Simulation summary

DD-PBE0 on r2SCAN+rVV10 geometries gives Ta/Li co-substituted rutile TiO₂ (3 Ta and 1 Li per 16 f.u., each replacing one Ti) (lowest-energy configuration found, relaxed to zero stress, space group Cm) (remark: not checked against measurements; the rutile cell can't hold a distortion that may lower it) a computed bandgap of 3.17 eV.
RPBE predicts that a near-interface Si-O bond (regular, non-defective) in the SiO₂/Si₀.₅Ge₀.₅(001) stack, Si₀.₅Ge₀.₅ strained to Si (0.8 Å into the amorphous SiO2 from interface 1, total charge 0, reaction: among the atoms of Si-O + H2O, a step that breaks O-H and forms Si-O, Si-O and O-H) (remark: one path at one site in one model; a more direct path may be much lower; not checked against measurements) has an activation barrier in the forward direction of 2.09 eV and a reverse reaction barrier of 0.74 eV.
r²SCAN gives vacancy-assisted Fe migration in hexagonal NbN (niobium nitride) (P-6m2, #187) (substitutional on the Nb site, paired with V_Nb) (remark: not checked against measurements; activation energies built on it missed their lab check) an Em in the (001) plane of 2.47 eV, an Em (3D), upper bound of 3.59 eV and an E_saddle,max (solute hops) − E_min (solute–vacancy pair) of 1.50 eV.
DD-r2SCAN + one-dimensional multiphonon theory with HSE06 coupling predicts that the (V_{C} + S_{C}) complex in 4H-silicon carbide (C(h)–C(h) pair, M = 1 μB (q = +1), M = 0 μB (q = 0)) (remark: other routes probably dominate; such values missed their lab check badly, and real capture can be far faster) has an electron capture cross section by direct multiphonon emission at 300 K for the defect in charge state +1 of 1.8e-18 cm² and a direct multiphonon hole capture cross-section at 300 K, charge state 0 of 3.3e-21 cm².
r²SCAN gives cubic CdSe (cadmium selenide) (F-43m, #216) (tensile axis ∥ [100], all other σij = 0) (remark: past the first instability in r2SCAN) an E_strain at tensile strain ε = 42.5% of 565.2 meV atom⁻¹, an E_strain at tensile strain ε = 45% of 629.7 meV atom⁻¹, an E_strain at tensile strain ε = 47.5% of 694.4 meV atom⁻¹, an E_strain at tensile strain ε = 50% of 757.7 meV atom⁻¹ and an E_strain at tensile strain ε = 52.5% of 816.7 meV atom⁻¹.
HSE06 ΔSCF on r2SCAN geometries gives an O atom (of a hydroxyl; neighbours Zn at 1.97 Å (which has 5 O), Zn at 2.05 Å (5 O), Zn at 2.09 Å (5 O); H at 0.969 Å; 0.97 Å from the defect) at interstitial H (charge +1; as a hydroxyl; nearest metals Zn at 2.4 Å, Zn at 2.5 Å, Zn at 2.5 Å, Zn at 2.6 Å and Zn at 2.6 Å) in amorphous In-Zn mixed oxide with a molar In-to-Zn ratio of 1:5 (remark: a learned potential made the glass; includes a lasting rearrangement of the glass; without the cell's charged background, about 0.2 eV higher per unit of positive charge) a ΔBE(O 1s) relative to the O mean in the defect-free film of 1.27 eV.
r²SCAN gives an O atom (bonded to 3 In at 2.01 to 2.07 Å) in amorphous In-Ga-Zn oxide (In:Ga:Zn = 5:1:6) (defect-free, quenched sample 5) (remark: such values missed their lab check; a learned potential made the glass) an electric quadrupole coupling constant C_Q of the O-17 nucleus of 5.19 MHz and a η (EFG) of 0.36.
LC-ωPBE-D3(BJ)/SMD//B3LYP-D4 gives the aqueous cleavage of the B-O bond of B(OH)2-OSi(OH)3 (a cluster model of borosilicate glass) by H3PO4 (4 further explicit waters, etchant at 1 mol/L, associative path) (remark: this method missed its lab check) a Gibbs energy ΔG of the post-reactive complex relative to the reactants at infinite separation (25 °C) of 34.7 kJ/mol.
HSE06 gives As_Ga in the vicinity of the Al₂O₃/GaAs(001) (As-terminated) interface (5.2 Å into the GaAs from interface 2, the lower As-terminated (001) face of GaAs against Al2O3, at a site bonded to 4 As, Fermi level at the VBM of GaAs, against grey As and α-Ga) (remark: one site in one model; a hybrid's energy for a metal is a doubtful reference; not checked against measurements) an E_f (q = +2) of 1.47 eV, an E_f (q = +1) of 1.79 eV and an E_f (q = 0) of 2.42 eV.
PBE0-D3(BJ)//ωB97X-D3(BJ) predicts that the gas-phase conversion of HfH₂I₂ to HfH₃I via protonolysis by H₂ with release of HI (remark: the same calculation in ωB97M-V missed its lab check on transition metals' reaction enthalpies) has an enthalpy of reaction at 298 K of 191.0 kJ/mol.
r2SCAN+rVV10 with HSE06 band edges predicts that Pdᵢ in orthorhombic GeAsSe (Pnna, #52) (remark: a lower state may be missing; such peaks were too low in GaN) has a vertical emission energy for radiative electron capture by the +1 state of 1.24 eV.
HSE06 on r2SCAN+rVV10 geometries predicts that a free-standing Hf₀.₅Zr₀.₅O₂ slab (parent phase: tetragonal P42/nmc, orientation: (100), cation layers: 8) (hkl for a 3.6 × 3.6 × 5.2 Å cell, Hf/Zr planes alternating, +1 O (peroxide) per face per 37 Å²) (remark: not checked against measurements; it may have no barrier to the lower form; only metastable; the k-mesh can miss a band edge) has a surface ionization potential on the side where the vacuum level lies higher of 7.12 eV, a lower of the two faces' vacuum levels minus the valence band edge energy of 7.09 eV, an EA (higher-vacuum-level surface) of 2.18 eV, an E_vac − E_CBM on the side where the vacuum level is lower of 2.15 eV and a computed bandgap (counting any surface states) of 4.94 eV.
G0W0@ωB97X-D3(BJ)//ωB97X-D3(BJ) gives gaseous CuCp(CO) (name: carbonyl(cyclopentadienyl)copper) (remark: not checked against measurements) an ionisation energy of occupied level 1, counted from the highest, degenerate levels grouped of 8.0 eV, an ionisation energy of occupied level 2, counted from the highest, degenerate levels grouped of 10.1 eV, an ionisation energy of occupied level 3, counted from the highest, degenerate levels grouped of 10.6 eV, an ionisation energy of occupied level 4, counted from the highest, degenerate levels grouped of 11.0 eV, an ionisation energy of occupied level 5, counted from the highest, degenerate levels grouped of 12.9 eV and an ionisation energy of occupied level 6, counted from the highest, degenerate levels grouped of 13.1 eV.
LAK on r2SCAN geometries gives an In atom (bonded to 6 O; 3.62 Å from the defect) at interstitial H (charge +1; as a hydroxyl; nearest metals In at 2.7 Å, In at 2.7 Å, In at 2.9 Å, Zn at 3.1 Å and In at 3.1 Å) in amorphous indium gallium zinc oxide with an atomic ratio of In:Ga:Zn = 10:1:1 (remark: such values missed their lab check, which had only other elements; a learned potential made the glass) a quadrupole coupling constant C_Q of ¹¹⁵In of 128 MHz.
r2SCAN molecular dynamics gives the recoil ejection of Al from the surface of O-modified Al(111) (10.9 O nm⁻² added to the bare surface) (Al given 9.519 eV along the outward surface normal, 9 Al-Al and 3 Al-O bonds to the rest of the surface, Δz = 0.68 Å below the highest atom, 0.83 nm² cell, 0 K, single run) a ΔE_pot(t = 55.05 fs) of 6.05 eV, a ΔE_pot(t = 66.6 fs) of 6.53 eV, a ΔE_pot(t = 83.52 fs) of 6.94 eV and a ΔE_pot(t = 104.52 fs) of 6.83 eV.
optB86b-vdW predicts that a parallel bilayer of CdBr2 in AbC BcA stacking (sites lettered from the bottom, anions in capitals) (remark: not checked against measurements) has an interlayer shear phonon frequency with the layers treated as rigid of 12.7 cm-1 and a layer-breathing phonon frequency with the layers treated as rigid of 25.9 cm-1.
binary-encounter-Bethe (BEB) theory on Hartree-Fock orbitals with an ωB97M-V threshold predicts that gaseous CoCp(CO) (name: carbonyl(cyclopentadienyl)cobalt) (remark: not checked against measurements) has a total electron ionization cross section at 8 eV of 0.0685 Å², a total electron ionization cross section at 10 eV of 0.565 Å², a total electron ionization cross section at 12 eV of 1.43 Å² and a total electron ionization cross section at 15 eV of 2.62 Å².
r²SCAN gives an O vacancy with added NH near the interface of Al2O3 on As-terminated In0.5Ga0.5As(001) (a-Al₂O₃, 1.0 Å from interface 1 = upper As-terminated In₀.₅Ga₀.₅As(001) surface in contact with Al₂O₃) (remark: one site in one model; includes a wider rearrangement of the stack; not checked against measurements) a passivation reaction energy (negative = exothermic) with N₂ and H₂ molecules as reservoirs, EF at mid-gap of In₀.₅Ga₀.₅As of -2.22 eV and a passivation reaction energy (negative if exothermic) from NH3, releasing H2 (Fermi level at mid-gap of In0.5Ga0.5As) of -1.23 eV.
HSE06 gives near-interfacial C-site Si in the SiO₂/4H-SiC(1-100) system (2.1 Å into the 4H-SiC from interface 2, at a site bonded to 4 Si, Fermi level at the VBM of 4H-SiC, against Si and graphite) (remark: one site in one model; includes a wider rearrangement of the stack; its depth differs with its charge; not checked against measurements) an E_f (q = +3) of 2.92 eV and an E_f (q = +2) of 2.84 eV.
HSE06 gives Sr-Ti co-doped wurtzite GaN with 25% Sr and 25% Ti on the cation sites (unstressed, disorder represented by a single Ga₂₄Sr₁₂Ti₁₂N₄₈ quasirandom cell) (remark: not checked against measurements) a k_t² of 4.2 %.
LAK on r2SCAN geometries predicts that a Ga atom (neighbours O at 1.83, 1.85, 1.89 and 1.97 Å; nearest metal Ga at 2.99 Å; 4.15 Å from the defect) at an O vacancy holding one H (charge 0; as H on metal; the missing O was bonded to 1 In and 2 Ga; nearest metals Ga at 1.9 Å, In at 2.2 Å, Ga at 2.3 Å, Ga at 3.1 Å and Ga at 3.5 Å) in amorphous In-Ga oxide (In:Ga = 1:5) (remark: a learned potential made the glass; this form is never the stable one in HSE06) has a s-projected atomic spin population (PAW sphere) of 0.023 electrons, a l = 1 projected spin population in the atom's PAW augmentation sphere of 0.028 electrons and a d component of the site-projected spin magnetisation (PAW sphere) of 0.009 electrons.
HSE06-D3(BJ)//r2SCAN+rVV10 gives the ligand transfer F* + SnCl4 → Cl* + SnFCl3, which hands Cl to a top La atom (originally bonded to 9 F) on LaF₃(0001) (1.33 nm^2 surface supercell) (remark: not checked against measurements) a reactant adsorption energy before reaction (negative means binding) of -1.32 eV, a reaction energy from the separated reactants to the separated products of 0.13 eV, an energy of the adsorbed products relative to the separated reactants, before desorption of -1.18 eV and a desorption energy of the gaseous reaction product of 1.31 eV.
PBEsol on r2SCAN geometries predicts that vacancy-assisted Ga migration in hexagonal NbSi₂ (niobium disilicide) (P6₂22, #180) (substitutional on the Si site, paired with V_Si) (remark: the same calculation in r2SCAN missed its lab check) has a diffusion activation energy at constant vacancy concentration of 0.72 eV.
r²SCAN gives Rh_{Zr} in polar orthorhombic zirconia (remark: the spin is unsure) an unpaired electron count at charge -5 of 0.0.
rev-vdW-DF2 gives the reaction CCHCCH(O)CH2CH2CC* → CCCH2CH2CH(C)O* + CHC* on Ir(100) (remark: not checked against measurements) a surface reaction energy ΔE, each adsorbate in its own cell of 0.02 eV.
rev-vdW-DF2//r2SCAN+rVV10 gives the ligand transfer Cl* + Zn(CH3)2 → CH3* + ZnCl(CH3), which hands CH3 to a top Ni atom (originally bonded to 5 Cl) on NiCl₂(10-14) (1.44 nm^2 surface supercell) (remark: r2SCAN+rVV10 missed its lab check on barriers; a lower path may exist; its electronic state is in doubt; no saddle was found; the product has a lower form) an energy barrier from the adsorbed state of 0.86 eV and a largest cumulative energy rise from any state to a later one on the reaction and desorption pathway of 0.86 eV.
harmonic transition-state theory on rev-vdW-DF2 predicts that *MoOCl₄ → *MoCl₄ + *O on Mo(321) predosed with chlorine to 7.2 atoms nm⁻² (cell cross-section 1.11 nm^2) (remark: this method missed its lab check on clean surfaces' barriers; the layer rearranges into a higher form than its reference, and a lower one may exist; any barrier to entering the layer is left out; further bonds break past the saddle) has a log10 of the reactive sticking probability at 300 °C, assuming no blocking by the layer of 0.0.
PBE0-D3(BJ)//ωB97X-D3(BJ) predicts that the gas-phase dissociative ionization e⁻ + Zr(SiMe3)(OMe)3 → Zr(SiMe3)(OMe)2 + OCH3⁺ (rearranged) + 2 e⁻ (remark: not checked against measurements) has an Eth (thermochemical, 0 K) of 12.38 eV.
r2SCAN on HSE06 geometries gives the (Zn_{Al} + Zn_{Al}) complex in alpha-alumina (R-3c, #167) (charge +1, spin 3/2, about C1 symmetry, nucleus: Al with 6 O at 1.83 to 1.98 Å, 1.95 Å from the atom with the most spin) (remark: the ground state is unsure) an e²qQ/h of ²⁷Al of 2.87 MHz and a Voronoi spin population of the atom of -0.009 electrons.
harmonic transition-state theory on RPBE//rev-vdW-DF2 predicts that cyclo[CH(SiI₂)CHCHCHCH]* dissociating to (Cp)* + SiI₂* on the silicon/titanium-terminated C54-TiSi₂(131) surface (axes a < b < c) has a log10 of the forward rate constant in s⁻¹ at 200 °C of 7.0, a log10 of the forward rate constant in s⁻¹ at 300 °C of 8.1, a log10 of the forward rate constant in s⁻¹ at 400 °C of 8.9 and a log10 of the site-normalized backward rate constant in s⁻¹ at unit coverages, 300 °C of -1.5.
r2SCAN+rVV10 on rescaled PBEsol geometries predicts that a foreign Cu atom on the (111) crystal face of cubic Co (cobalt) (Fm-3m, #225) (with respect to substitutional Cu on a mid-terrace top-layer Co site, unreconstructed stepped (332) surface with 11.3 Å wide terraces separated by close-packed, {111}-microfaceted B steps, one Cu every 7.3 Å along the step direction) (remark: not checked against measurements) has a site energy for substitution of a step-edge Co atom of -0.34 eV, a site energy of the solute embedded in the lower terrace in place of a top-layer cobalt atom at the step foot of 0.20 eV, a site energy as a step-attached adatom (extra Co atom referenced to the bulk) of 0.00 eV and a relative energy of the adatom-on-terrace configuration (additional Co atom taken at the bulk energy per atom) of 0.53 eV.
PBEsol ΔSCF on HSE06 geometries gives an O atom (bonded to 2 Si at 1.67 to 1.68 Å with an angle of 139°; 1.7 Å from the defect's centre; at the interface) at a Si dangling bond (backed by two Si and one O) (charge 0; spin moment 1 μB; 0.7 Å into the Si from the interface) in a stack of HfSiO4 on Si(001) (remark: atoms' shifts narrowly missed their lab check; one small model of the interface) an O 1s core-level shift in the initial-state approximation, relative to the average for atoms inside the amorphous HfSiO₄ in the absence of the defect of 0.60 eV and a ΔBE(O 1s), final-state component, w.r.t. avg. BE inside defect-free a-HfSiO₄ of -0.78 eV.